First-principles data

Task: estimate the HSE06 + spin-orbit coupling result for hole-type charge carriers in sphalerite-type CdTe.
Answer: thermoelectric power (TEP) at 900 K with doping of 1e+18 per cubic centimetre 616 μV K⁻¹, thermoelectric power (TEP) at 900 K with doping of 1e+19 per cubic centimetre 419 μV K⁻¹, thermoelectric power (TEP) at 900 K with doping of 1e+20 per cubic centimetre 229 μV K⁻¹ and thermoelectric power (TEP) at 900 K with doping of 1e+21 per cubic centimetre 89 μV K⁻¹

Q: What does r2SCAN + spin-orbit coupling give for hole-type charge carriers in Mg₂CaAs₂ [P3̄m1]?
A: The thermoelectric power (TEP) at 900 K with doping of 1e+18 per cubic centimetre is 619 μV K⁻¹, the thermoelectric power (TEP) at 900 K with doping of 1e+19 per cubic centimetre is 423 μV K⁻¹, the thermoelectric power (TEP) at 900 K with doping of 1e+20 per cubic centimetre is 242 μV K⁻¹ and the thermoelectric power (TEP) at 900 K with doping of 1e+21 per cubic centimetre is 114 μV K⁻¹.

Task: estimate the r2SCAN + spin-orbit coupling result for electron carriers in GeS₂O₆ [P2₁/c].
Answer: thermoelectric power (TEP) at 900 K with doping of 1e+18 per cubic centimetre -581 μV K⁻¹, thermoelectric power (TEP) at 900 K with doping of 1e+19 per cubic centimetre -384 μV K⁻¹, thermoelectric power (TEP) at 900 K with doping of 1e+20 per cubic centimetre -195 μV K⁻¹ and thermoelectric power (TEP) at 900 K with doping of 1e+21 per cubic centimetre -60 μV K⁻¹

Q: What does HSE06 + spin-orbit coupling give for hole-type charge carriers in SnZnF₆ [R3̄]?
A: The thermoelectric power (TEP) at 900 K with doping of 1e+18 per cubic centimetre is 856 μV K⁻¹, the thermoelectric power (TEP) at 900 K with doping of 1e+19 per cubic centimetre is 658 μV K⁻¹, the thermoelectric power (TEP) at 900 K with doping of 1e+20 per cubic centimetre is 459 μV K⁻¹ and the thermoelectric power (TEP) at 900 K with doping of 1e+21 per cubic centimetre is 260 μV K⁻¹.

Task: estimate the HSE06 + spin-orbit coupling result for electron carriers in GaZn₃YBaO₇ [P6₃mc].
Answer: thermoelectric power (TEP) at 900 K with doping of 1e+18 per cubic centimetre -500 μV K⁻¹, thermoelectric power (TEP) at 900 K with doping of 1e+19 per cubic centimetre -304 μV K⁻¹ and thermoelectric power (TEP) at 900 K with doping of 1e+20 per cubic centimetre -131 μV K⁻¹

Task: estimate the HSE06 + spin-orbit coupling result for electron carriers in pseudocubic Si₃P₄ [P4̄3m].
Answer: thermoelectric power (TEP) at 900 K with doping of 1e+18 per cubic centimetre -483 μV K⁻¹, thermoelectric power (TEP) at 900 K with doping of 1e+19 per cubic centimetre -444 μV K⁻¹, thermoelectric power (TEP) at 900 K with doping of 1e+20 per cubic centimetre -254 μV K⁻¹ and thermoelectric power (TEP) at 900 K with doping of 1e+21 per cubic centimetre -107 μV K⁻¹

Task: estimate the r2SCAN + spin-orbit coupling result for holes in La3BO3N2 [Pnma].
Answer: thermoelectric power (TEP) at 900 K with doping of 1e+18 per cubic centimetre 716 μV K⁻¹, thermoelectric power (TEP) at 900 K with doping of 1e+19 per cubic centimetre 519 μV K⁻¹, thermoelectric power (TEP) at 900 K with doping of 1e+20 per cubic centimetre 323 μV K⁻¹ and thermoelectric power (TEP) at 900 K with doping of 1e+21 per cubic centimetre 140 μV K⁻¹

Task: estimate the HSE06 + spin-orbit coupling result for electron carriers in Bi₂Ge₃S₆ [C2/m].
Answer: thermoelectric power (TEP) at 900 K with doping of 1e+18 per cubic centimetre -140 μV K⁻¹, thermoelectric power (TEP) at 900 K with doping of 1e+19 per cubic centimetre -239 μV K⁻¹, thermoelectric power (TEP) at 900 K with doping of 1e+20 per cubic centimetre -152 μV K⁻¹ and thermoelectric power (TEP) at 900 K with doping of 1e+21 per cubic centimetre -88 μV K⁻¹

Task: estimate the r2SCAN + spin-orbit coupling result for electrons in HgCdTeSe [R3m] (remark: The undoped crystal's own electrons and holes change the coefficient by 10 μV/K or more up to 10¹⁸ per cm³ at 300 K, up to 10¹⁹ at 600 K and up to 10¹⁹ at 900 K, and the second set's often at heavier doping and lower temperature too. Those values hang on the overlap, and on giving electrons and holes the same relaxation time. r2SCAN can close a real gap. HSE06 gives these bands a gap of 0.10 eV).
Answer: thermoelectric power (TEP) at 900 K with doping of 1e+18 per cubic centimetre -45 μV K⁻¹, thermoelectric power (TEP) at 900 K with doping of 1e+19 per cubic centimetre -78 μV K⁻¹ and thermoelectric power (TEP) at 900 K with doping of 1e+20 per cubic centimetre -63 μV K⁻¹

Q: What does r2SCAN + spin-orbit coupling give for holes in sulvanite-type Cu3TaSe4 [P-43m]?
A: The thermoelectric power (TEP) at 900 K with doping of 1e+18 per cubic centimetre is 743 μV K⁻¹, the thermoelectric power (TEP) at 900 K with doping of 1e+19 per cubic centimetre is 545 μV K⁻¹, the thermoelectric power (TEP) at 900 K with doping of 1e+20 per cubic centimetre is 349 μV K⁻¹ and the thermoelectric power (TEP) at 900 K with doping of 1e+21 per cubic centimetre is 172 μV K⁻¹.

Task: estimate the r2SCAN + spin-orbit coupling result for holes in H5As3O10 [P-1] (remark: The holes are so heavy that they may hop rather than move in bands, which the calculation assumes).
Answer: thermoelectric power (TEP) at 900 K with doping of 1e+18 per cubic centimetre 866 μV K⁻¹, thermoelectric power (TEP) at 900 K with doping of 1e+19 per cubic centimetre 668 μV K⁻¹, thermoelectric power (TEP) at 900 K with doping of 1e+20 per cubic centimetre 469 μV K⁻¹ and thermoelectric power (TEP) at 900 K with doping of 1e+21 per cubic centimetre 272 μV K⁻¹

Q: What does r2SCAN + spin-orbit coupling give for electron carriers in Zn₂NF [Pna2₁]?
A: The thermoelectric power (TEP) at 900 K with doping of 1e+18 per cubic centimetre is -512 μV K⁻¹, the thermoelectric power (TEP) at 900 K with doping of 1e+19 per cubic centimetre is -316 μV K⁻¹ and the thermoelectric power (TEP) at 900 K with doping of 1e+20 per cubic centimetre is -139 μV K⁻¹.